DFT results

Task: estimate the DFT-LDA result for WMo3Se8 [Pm] (remark: doubtful: it includes the strain energy of another functional's geometry).
Answer: energy difference ΔE with respect to the R3m ordered configuration 0.356 meV atom⁻¹

Task: estimate the vdW-DF result for LaSrAsSe [C2] (remark: doubtful: it includes the strain energy of another functional's geometry).
Answer: energy difference ΔE with respect to the R3m ordered configuration 11.25 meV atom⁻¹

Task: estimate the MS1 result for In2AsSb [P-4m2] (remark: doubtful: it includes the strain energy of another functional's geometry).
Answer: energy difference ΔE with respect to the R3m ordered configuration -2.936 meV atom⁻¹

Task: estimate the MACE-MPA-0 (machine-learned potential) result for Ni3Co3Ru2Ta2Ti2 [Cm] (remark: doubtful: the cells may differ in a second way, such as a distortion that only some of them made, so their differences needn't come from the stated change).
Answer: energy difference ΔE with respect to the R3m ordered configuration 5.342 meV atom⁻¹